Simulation summary

With r2SCAN, we obtain for YAlSiO5 [Pbam, #55] a shear elastic modulus of 124 GPa and an E of 311 GPa.

Calculations on CaTeO3 [Pca21] with r2SCAN+rVV10 yield a shear elastic modulus of 17 GPa and an E of 42 GPa.

Calculations on Cs2SmF5 [Pnma, #62] with r2SCAN yield a shear elastic modulus of 16 GPa and an E of 41 GPa.

Calculations on Ta11OsSi24 [C2, #5] with r2SCAN yield a shear elastic modulus of 154 GPa and an E of 367 GPa.

With r2SCAN, we obtain for orthorhombic rhodium germanide a shear elastic modulus of 64 GPa and an E of 170 GPa.

Calculations on Ca2BiCrO6 [P2_1/c, #14] with r2SCAN+rVV10 yield a shear elastic modulus of 81 GPa and an E of 209 GPa.

With r2SCAN+U+rVV10, we obtain for Ba16CdMn7I48 [P-1, #2] a shear elastic modulus of 9 GPa and an E of 24 GPa.

With r2SCAN+rVV10, we obtain for BaGaN [Cmcm, #63] a shear elastic modulus of 28 GPa and an E of 73 GPa.